DFT results

* zinc blende GaN doped with 6.25% B on the cation sites, no applied stress, one SQS realization with cell contents Ga45B3N48: DFT-PBEsol (remark: not checked against measurements) energy relative to the wurtzite phase 10.6 meV per formula unit
* vacancy-compensated Si-doped GaN in the layered hexagonal phase, kept flat, with 18.8% Si and 6.25% vacancies per cation site, no applied stress, one SQS realization with cell contents Ga36Si9N48: HSE06 on r2SCAN+rVV10 geometries (remark: not checked against measurements) energy relative to the wurtzite phase 425.2 meV per formula unit
* Al0.67Sc0.33N:B (12.5 cat%), layered hexagonal structure with the layers fixed flat, no applied stress, one SQS realization with cell contents Al26Sc16B6N48: HSE06 on r2SCAN+rVV10 geometries (remark: not checked against measurements) energy relative to the wurtzite phase 216.1 meV per formula unit
* rock salt GaN with In on 4.17% of the cation sites, stress-free, one quasi-random Ga46In2N48 cell: HSE06 on r2SCAN+rVV10 geometries (remark: the same calculation in r2SCAN+rVV10 missed its lab check) energy relative to the wurtzite phase 943.1 meV per formula unit